## rhombohedral NiPd2Ge4 [R-3m, #166], (11-20) facet, 9.6 Å film
HISS results
mean density of states in a window of roughly ±0.2 eV centred on EF: 0.349 states/eV per atom

## trigonal Zr2Hf2CN3 [P3m1, #156], substitutional bismuth impurity at the zirconium site (next to 6 N), 1 in 8
r²SCAN results
mean density of states in a window of roughly ±0.4 eV centred on EF: 0.252 states/eV per atom

## hexagonal Mn3VTa2 [P6_3/mmc, #194]
GAM results
remark: doubtful
mean density of states in a window of roughly ±0.4 eV centred on EF: 0.918 states/eV per atom
spin polarization P close to the Fermi level: 29.03 %
maximum local spin moment: 2.061 Bohr magnetons

## tetragonal GaPd2MgSr [I-4m2, #119], (100) facet, 8.4 Å film
r²SCAN results
remark: doubtful
mean density of states in a window of roughly ±0.2 eV centred on EF: 0.498 states/eV per atom

## orthorhombic UO2Br [Cmcm, #63], free-standing 2D crystal, 1 layer
r²SCAN+D3(BJ) results
E_vac − E_VBM: 6.1 eV

## rhombohedral InAuPdLa [R3m, #160], (11-20) facet, 9.4 Å film
GGA-PBEsol results
workfunction: 3.7 eV

## Ta2RuPt [I4/mmm]
GGA-PBEsol results
average volume per atom: 16 Å³ per atom

## Hf2InN [R3m], (11-20) surface, 8.0 Å film
r²SCAN results
workfunction: 3.5 eV

## orthorhombic Co2YLa [Amm2, #38], (010) facet, 10.0 Å film
r²SCAN results
average nearest-neighbor distance ⟨dNN⟩: 2.446 Å
extent of the slab's atomic coordinates along the surface normal: 8.468 Å
shortest interatomic distance: 2.159 Å

## hexagonal Ga3RuSr2 [P6_3/mmc, #194], (10-10) facet, 14.9 Å film
GGA-PBEsol results
workfunction: 2.3 eV

## orthorhombic RhIrCa2Ge4 [Amm2, #38], substitutional bismuth impurity at the germanium site (next to 1 Ge, 2 Ir and 1 Rh), 1 in 16
HSE results
mean density of states in a window of roughly ±0.4 eV centred on EF: 0.342 states/eV per atom

## Sr4PdZn3 [Pmm2], Al substituting for Zn (site 3 of 3), 1 in 12
HSE12s results
mean density of states in a window of roughly ±0.4 eV centred on EF: 0.606 states/eV per atom

## orthorhombic SnVO4 [Cmmm, #65]
GGA-PBEsol results
average volume per atom: 11 Å³ per atom

## Ta4SnC2As [P-6m2], (11-20) surface, 6.5 Å film
GGA-PBEsol results
workfunction: 4.3 eV

## TiNiSi4 [C2/m], neutral Si-on-Ni antisite, 36-atom cell, from the pure elements
LDA results
remark: doubtful: it includes the strain energy of another functional's geometry
defect formation enthalpy ΔHf: 3.0 eV

## cubic Cr4MoSc [F-43m, #216]
SevenNet-l3i5 (machine-learned potential) results
GH: 53.54 GPa
Young's modulus (Voigt–Reuss–Hill average): 147.9 GPa
elastic modulus C11: 267.8 GPa
elastic modulus C12: 177.8 GPa
elastic modulus C44: 60.16 GPa
Poisson's ratio νH in the Hill approximation: 0.381